{"formula": "(10-10) 2H-AlP surface", "case": "10.0 Å thick", "xc": "HSE06@PBE", "valence band maximum below the vacuum level [eV]": 6.15}
{"formula": "(1 0 0) Ag4TiS4 surface", "sg": "I-42m", "case": "11.8 Å thick", "xc": "GGA-PBE", "valence band maximum below the vacuum level [eV]": 5.68}
{"formula": "zinc-blende AlAs", "sg": "F-43m", "case": "(110) surface, 4.0 Å film", "xc": "HSE", "valence band maximum below the vacuum level [eV]": 6.17, "experiment": "AlAs (F-43m): ionisation energy 6 eV"}
{"formula": "(1 0 0) Al3PAs2 surface", "sg": "I-4m2", "case": "4.0 Å thick", "xc": "PBEsol+D3(BJ)", "valence band maximum below the vacuum level [eV]": 5.63}
{"formula": "(11-20) ordered Mg0.5Cd0.25Zn0.25O surface", "sg": "R3m", "case": "4.7 Å thick", "xc": "HSE", "valence band maximum below the vacuum level [eV]": 6.18}
{"formula": "(1 0 0) BaBiO2Cl surface", "sg": "Cmcm", "case": "8.7 Å thick", "xc": "LDA", "valence band maximum below the vacuum level [eV]": 4.92}
{"formula": "GeSi2N4", "sg": "P21/m", "case": "(010) surface, 7.4 Å film", "xc": "r²SCAN", "valence band maximum below the vacuum level [eV]": 6.06}
{"formula": "alpha-SnO", "sg": "P4/nmm", "case": "sheet, layer count 3", "xc": "r²SCAN", "valence band maximum below the vacuum level [eV]": 4.43, "experiment": "SnO (P4/nmm): ionisation energy 4.65 eV (film, p-type, measured in air, photoelectron spectroscopy in air)"}